Compound & Symmetry & System & Functional & Remark & E_surf [J m-2] \\
\hline
AgPd2Ti2 & P4/mbm & (1 0 0) face, thickness t = 11.1 Å & PBEsol & - & 2.1 \\
Y4SeS2 & R-3m & (10-11) face, thickness t = 6.6 Å & BEEF-vdW & doubtful: it includes the strain energy of another functional's geometry & 1.1 \\
Hf2NbGa & P4/mmm & (110) surface, 12.1 Å film & BEEF-vdW & doubtful: it includes the strain energy of another functional's geometry & 1.9 \\
Zn4HgS2Te3 & Cm & (0 1 0) face, thickness t = 8.3 Å & Stillinger-Weber (force field) & - & 0.7 \\
RbKSe5 & Cm & (010) surface, 8.4 Å film & r2SCAN & - & 0.2 \\
AuPd & Pmma & (1 0 0) face, thickness t = 11.7 Å & optB88-vdW & doubtful: it includes the strain energy of another functional's geometry & 1.3 \\
MgSr4Ba5 & P4/mmm & (1 0 1) face, thickness t = 17.2 Å & SevenNet-l3i5 (machine-learned potential) & - & 0.1 \\
NpOSe & P4/nmm & (100) surface, 7.6 Å film & SOGGA & doubtful: it includes the strain energy of another functional's geometry & 1.1 \\
MgScCu2Ga2 & P-3m1 & (11-20) surface, 8.5 Å film & HSE06 & doubtful: it includes the strain energy of another functional's geometry & 1.4 \\
Ru2NdGe2 & I4/mmm & (1 0 0) face, thickness t = 4.2 Å & r²SCAN+rVV10 & doubtful: it includes the strain energy of another functional's geometry & 2.1 \\
CsCl-type CsH & Pm-3m & (110) surface, 10.5 Å film & vdW-DF-C09 & - & 0.3 \\
Co3Ti & P63/mmc & (0001) face, thickness t = 6.2 Å & PBEsol & - & 2.6 \\
CoIr2Sc3 & Cmmm & (0 1 0) face, thickness t = 13.4 Å & PBEsol & - & 2.0 \\
ZnPdMg3 & C2/m & (0 0 1) face, thickness t = 11.3 Å & PET-OMat-S (machine-learned potential) & - & 0.9 \\
CaCs2Cl2I2 & I4/mmm & (1 0 0) face, thickness t = 10.8 Å & HSE06 & - & 0.2 \\
Ga4Ru5Mn & P4/mmm & (1 1 0) face, thickness t = 8.4 Å & r²SCAN+rVV10 & doubtful: it includes the strain energy of another functional's geometry & 2.3 \\